TaMoS3Se [P3m1], neutral Ta vacancy (V_Ta), 24-atom cell by r²SCAN → density of states within about 0.4 eV of the Fermi level 0.191 states/eV per atom
InAl5As6 [P-3m1], Pb replacing Al (Pb_Al) (site 2 of 3), 20% Pb by r²SCAN → density of states within about 0.4 eV of the Fermi level 0.307 states/eV per atom
InGa2AsSb2 [P3m1], (11-20) surface, 8.6 Å film by GGA-PBEsol → mean distance to the nearest neighbour 2.575 Å, distance between the film's outermost nuclei 7.091 Å, shortest distance between two atoms 2.436 Å
orthorhombic caesium lead bromide [Pnma] by GGA-PBEsol → lattice constant a 9.690 Å, lattice constant b 4.545 Å, lattice constant c 16.67 Å, density 5.245 g/cm³, mean distance to the nearest neighbour 3.085 Å, mean distance from Br to its nearest neighbour 2.979 Å; vs measured: a = 5.874 Å (perovskite, on the paper's own axes), density = 4.86 g/cm³ (orthorhombic)
BaS2 (barium disulfide) [C2/c] by DFT-LDA → mean electronic relative permittivity 5.913, long-wavelength refractive index (mean over directions) 2.432
InGa2Al3N6 [P1] by MACE-MPA-0 (machine-learned potential) → volume 11.8 Å³/atom
BaSrTi2O6 [Fm-3m] by GGA-PBE → density 5.449 g/cm³, mean distance to the nearest neighbour 2.160 Å, lattice constant a 7.979 Å, mean distance from Ti to its 6 nearest neighbours 1.995 Å
Nb4CN(010) slab [P2_1/m], 4.7 Å film by GGA-PBEsol → density of states within about 0.2 eV of the Fermi level 0.878 states/eV per atom
CrNiTe2 [P-3m1], (11-20) surface, 8.0 Å film by GGA-PBEsol → work function 4.66 eV
Co2NiAl(100) slab [I4/mmm], 7.1 Å film by GGA-PBE → net magnetic moment 0.79 μB/atom
WGeSi [I4mm] by optB86b-vdW (remark: doubtful: it includes the strain energy of another functional's geometry) → formation energy -0.10 eV/atom
Ta3MoCo2(110) slab [Fmm2], 8.5 Å film by vdW-DF-cx → work function 4.51 eV
Cu2Ga2S3Se [C2], neutral Cu vacancy, 32-atom cell by GGA-PBE → theoretical widest gap near the Fermi level 0.899 eV, theoretical gap between filled and empty levels 0.000 eV; vs measured: undoped CuGaS1.5Se0.5 (alloy, I-42d): optical gap = 2.14 eV (absorption)
rock-salt zinc monoxide(110) slab [Fm-3m], 10.7 Å film by r²SCAN → electron affinity 4.95 eV; vs measured: ZnO (P63mc): electron affinity = 4.3 eV (n-type)
SnPt2Se6 [P-3m1], Cl replacing Se (Cl_Se) (site 1 of 3), 1 in 24 by GGA-PBE (remark: doubtful: it includes the strain energy of another functional's geometry) → substitution energy 0.49 eV
ilmenite-type zinc metatitanate by MACE-MPA-0 (machine-learned potential) → volume 10.7 Å³/atom